At the r²SCAN with semicore states level, an O atom (bonded to 1 In and 2 Ga at 1.87 to 2.16 Å) in amorphous indium gallium oxide with an atomic In:Ga ratio of 2:1 (pristine structure from quench run 6) (remark: such values missed their lab check; a learned potential made the glass) shows a ¹⁷O C_Q of 4.37 MHz. At the DFT-r2SCAN level, an O atom (bonded to 1 In, 1 Ga and 1 Zn; 3.74 Å from the defect) at interstitial H (charge +1; as a hydroxyl; nearest metals Zn at 2.3 Å, Zn at 2.4 Å, Ga at 2.4 Å, Ga at 2.5 Å and In at 3.0 Å) in amorphous InGaZnO_x (In/Ga/Zn molar ratio 2/3/1) (remark: such values missed their lab check; a learned potential made the glass) shows a ¹⁷O C_Q of 5.34 MHz and a η_Q of 0.81. At the LAK on r²SCAN geometries level, an O atom (bonded to 4 In; 3.12 Å from the defect) at an O vacancy (charge 0; the missing O was bonded to 1 In and 2 Zn; nearest metals Zn at 1.7 Å, In at 1.8 Å, Zn at 2.4 Å, In at 3.5 Å and In at 3.5 Å) in amorphous indium zinc oxide with an atomic In:Zn ratio of 2:1 (remark: such values missed their lab check; a learned potential made the glass; includes a lasting rearrangement of the glass) shows a ¹⁷O C_Q of 2.31 MHz. According to HSE06 on r²SCAN geometries, an O atom (bonded to 1 In, 1 Ga and 1 Zn; 3.67 Å from the defect) at an O vacancy holding one H (charge +1; as H on metal; the missing O was bonded to 1 In, 1 Ga and 1 Zn; nearest metals Ga at 1.8 Å, Zn at 1.9 Å, In at 2.3 Å, Ga at 3.2 Å and Ga at 3.5 Å) in amorphous In-Ga-Zn oxide (In:Ga:Zn = 3:2:1) (remark: such values missed their lab check; a learned potential made the glass) has a ¹⁷O C_Q of 5.43 MHz. According to r²SCAN with semicore states, an O atom (bonded to 3 Ga at 1.81 to 2.05 Å) in amorphous InGaZnO_x (In/Ga/Zn molar ratio 1/4/1) (pristine structure from quench run 6) (remark: such values missed their lab check; a learned potential made the glass) has a ¹⁷O C_Q of 5.58 MHz. At the LAK on r²SCAN geometries level, an O atom (bonded to 2 In and 2 Zn at 1.98 to 2.21 Å) in amorphous In-Zn oxide (In:Zn = 1:5) (defect-free, quenched sample 5) (remark: such values missed their lab check; a learned potential made the glass) shows a ¹⁷O C_Q of 1.69 MHz. According to LAK on r²SCAN geometries, an O atom (bonded to 2 In and 1 Ga; 3.27 Å from the defect) at interstitial H (charge -1; as a hydroxyl; nearest metals Ga at 2.6 Å, Ga at 2.7 Å, In at 2.9 Å, Ga at 3.0 Å and Ga at 3.4 Å) in amorphous InGaZnO4 (remark: such values missed their lab check; a learned potential made the glass; metals trap two of the electrons, and in HSE06 such forms are almost never as stable as charge +1; includes a lasting rearrangement of the glass) has a ¹⁷O C_Q of 3.20 MHz. According to LAK on r²SCAN geometries, an O atom (bonded to 2 Ga and 1 Zn; 2.55 Å from the defect) at an O vacancy holding two H (charge 0; as two H on metals; the missing O was bonded to 2 Ga and 1 Zn; nearest metals Ga at 2.0 Å, Zn at 2.0 Å, Ga at 2.3 Å, Ga at 3.2 Å and Ga at 3.2 Å) in amorphous gallium zinc oxide with an atomic Ga:Zn ratio of 2:1 (remark: such values missed their lab check; a learned potential made the glass) has a ¹⁷O C_Q of -4.66 MHz. According to HSE06 on r²SCAN geometries, an O atom (neighbours In at 2.08 Å (which has 5 O), In at 2.12 Å (5 O), In at 2.15 Å (6 O); 3.88 Å from the defect) at an O vacancy (charge 0; the missing O was bonded to 3 In; nearest metals In at 1.6 Å, In at 1.7 Å, In at 2.0 Å and In at 3.8 Å) in amorphous indium zinc oxide with an atomic In:Zn ratio of 5:1 (remark: such values missed their lab check; a learned potential made the glass; the sign means little, as η is near 1) has a ¹⁷O C_Q of -2.78 MHz and a η_Q of 0.91. At the HSE06 on r²SCAN geometries level, an O atom (neighbours Ga at 1.80 Å (which has 4 O), Ga at 1.98 Å (5 O), In at 2.29 Å (6 O); 2.59 Å from the defect) at an O vacancy holding one H (charge +1; as H on metal; the missing O was bonded to 1 In and 3 Ga; nearest metals Ga at 1.9 Å, Ga at 1.9 Å, Ga at 2.4 Å, In at 2.7 Å and Ga at 3.2 Å) in amorphous indium gallium oxide with an atomic In:Ga ratio of 1:2 (remark: such values missed their lab check; a learned potential made the glass) shows a ¹⁷O C_Q of -4.04 MHz and a η_Q of 0.61. At the LAK on r²SCAN geometries level, an O atom (bonded to 3 In and 1 Ga; 2.23 Å from the defect) at an O vacancy (charge +2; the missing O was bonded to 2 In and 2 Ga; nearest metals Ga at 2.2 Å, Ga at 2.3 Å, In at 2.3 Å, In at 2.4 Å and Ga at 3.6 Å) in amorphous indium gallium oxide with an atomic In:Ga ratio of 3:1 (remark: such values missed their lab check; a learned potential made the glass) shows a ¹⁷O C_Q of 2.80 MHz. At the r²SCAN with semicore states level, an O atom (bonded to 3 In and 1 Zn at 2.08 to 2.24 Å) in amorphous InGaZnO_x (In/Ga/Zn molar ratio 1/3/6) (pristine structure from quench run 7) (remark: such values missed their lab check; a learned potential made the glass) shows a ¹⁷O C_Q of -3.02 MHz. At the LAK on r²SCAN geometries level, an O atom (of a hydroxyl; neighbours Ga at 1.93 Å (which has 4 O), Zn at 2.18 Å (3 O), Ga at 2.23 Å (5 O); H at 1.008 Å; 1.01 Å from the defect) at interstitial H (charge -1; as a hydroxyl; nearest metals Ga at 2.4 Å, Ga at 2.6 Å, Zn at 2.6 Å, Ga at 2.7 Å and Zn at 2.9 Å) in amorphous gallium zinc oxide with an atomic Ga:Zn ratio of 5:1 (remark: such values missed their lab check; a learned potential made the glass; metals trap two of the electrons; includes a lasting rearrangement of the glass) shows a ¹⁷O C_Q of -4.06 MHz and a η_Q of 0.34. At the LAK on r²SCAN geometries level, an O atom (bonded to 3 In and 1 Zn at 2.01 to 2.24 Å) in amorphous InGaZnO_x (In/Ga/Zn molar ratio 5/1/3) (pristine structure from quench run 6) (remark: such values missed their lab check; a learned potential made the glass) shows a ¹⁷O C_Q of -2.21 MHz. According to HSE06 on r²SCAN geometries, an O atom (bonded to 3 Ga and 1 Zn; 3.05 Å from the defect) at an O vacancy (charge +2; the missing O was bonded to 1 In and 2 Ga; nearest metals In at 2.4 Å, Ga at 2.4 Å, Zn at 2.7 Å, Zn at 2.8 Å and Zn at 3.0 Å) in amorphous InGaZnO_x (In/Ga/Zn molar ratio 1/2/1) (remark: such values missed their lab check; a learned potential made the glass) has a ¹⁷O C_Q of 3.29 MHz. According to HSE06 on r²SCAN geometries, an O atom (bonded to 2 Ga and 1 Zn; 2.82 Å from the defect) at an O vacancy holding one H (charge -1; as H on metal; the missing O was bonded to 1 In, 1 Ga and 2 Zn; nearest metals Ga at 1.9 Å, Zn at 2.1 Å, In at 2.4 Å, Zn at 2.6 Å and In at 3.3 Å) in amorphous InGaZnO_x (In/Ga/Zn molar ratio 1/1/4) (remark: such values missed their lab check; a learned potential made the glass; it may ionize in a larger cell; metals trap two of the electrons, and in HSE06 such forms are almost never as stable as charge +1) has a ¹⁷O C_Q of 4.26 MHz. According to DFT-r2SCAN, an O atom (bonded to 4 Zn; 3.15 Å from the defect) at an O vacancy (charge +2; the missing O was bonded to 5 Zn; nearest metals Zn at 2.0 Å, Zn at 2.1 Å, Zn at 2.1 Å, Zn at 2.5 Å and Zn at 2.5 Å) in amorphous indium zinc oxide with an atomic In:Zn ratio of 1:2 (remark: such values missed their lab check; a learned potential made the glass; includes a lasting rearrangement of the glass) has a ¹⁷O C_Q of 2.65 MHz and a η_Q of 0.86. According to HSE06 on r²SCAN geometries, an O atom (bonded to 1 In and 2 Ga; to 2 In and 2 Ga without the defect; 2.91 Å from the defect) at interstitial H (charge -1; as a hydroxyl; nearest metals Ga at 2.3 Å, Ga at 2.6 Å, In at 2.6 Å, Ga at 2.6 Å and In at 2.7 Å) in amorphous indium gallium oxide with an atomic In:Ga ratio of 1:1 (remark: such values missed their lab check; a learned potential made the glass; metals trap two of the electrons, and in HSE06 such forms are almost never as stable as charge +1; includes a lasting rearrangement of the glass) has a ¹⁷O C_Q of 5.44 MHz. According to HSE06 on r²SCAN geometries, an O atom (bonded to 4 Ga; to 3 Ga without the defect; 2.89 Å from the defect) at an O vacancy holding one H (charge -1; as H on metal; the missing O was bonded to 1 In and 2 Ga; nearest metals Ga at 1.7 Å, In at 1.9 Å, Ga at 2.1 Å, Ga at 3.1 Å and Ga at 3.6 Å) in amorphous In-Ga oxide (In:Ga = 1:5) (remark: such values missed their lab check; a learned potential made the glass; metals trap two of the electrons, and in HSE06 such forms are almost never as stable as charge +1) has a ¹⁷O C_Q of -2.86 MHz. According to LAK on r²SCAN geometries, an O atom (bonded to 3 In and 1 Zn at 2.09 to 2.27 Å) in amorphous InGaZnO_x (In/Ga/Zn molar ratio 10/1/1) (pristine structure from quench run 7) (remark: such values missed their lab check; a learned potential made the glass) has a ¹⁷O C_Q of -2.93 MHz. At the DFT-r2SCAN level, an O atom (bonded to 1 In and 3 Zn; 2.88 Å from the defect) at an O vacancy holding one H (charge +1; as H on metal; the missing O was bonded to 1 In and 3 Zn; nearest metals Zn at 1.8 Å, In at 2.1 Å, Zn at 2.5 Å, Zn at 2.6 Å and Zn at 2.9 Å) in amorphous indium zinc oxide with an atomic In:Zn ratio of 1:3 (remark: such values missed their lab check; a learned potential made the glass) shows a ¹⁷O C_Q of 2.52 MHz and a η_Q of 0.60. At the DFT-r2SCAN level, an O atom (bonded to 1 Ga and 3 Zn; 3.42 Å from the defect) at an O vacancy holding one H (charge +1; as H on metal; the missing O was bonded to 1 Ga and 2 Zn; nearest metals Ga at 1.7 Å, Zn at 1.9 Å, Zn at 3.3 Å, Zn at 3.3 Å and Ga at 3.3 Å) in amorphous gallium zinc oxide with an atomic Ga:Zn ratio of 1:2 (remark: such values missed their lab check; a learned potential made the glass) shows a ¹⁷O C_Q of 3.67 MHz and a η_Q of 0.35. At the LAK on r²SCAN geometries level, an O atom (bonded to 4 Zn at 1.88 to 2.02 Å) in amorphous Ga-Zn oxide (Ga:Zn = 1:1) (defect-free, quenched sample 5) (remark: such values missed their lab check; a learned potential made the glass) shows a ¹⁷O C_Q of 3.26 MHz. At the LAK on r²SCAN geometries level, an O atom (bonded to 4 In at 2.13 to 2.28 Å) (the higher in coupling of 2 such) in amorphous In2O3 (a-In2O3) (pristine structure from quench run 7) (remark: such values missed their lab check; a learned potential made the glass) shows a ¹⁷O C_Q of 1.29 MHz.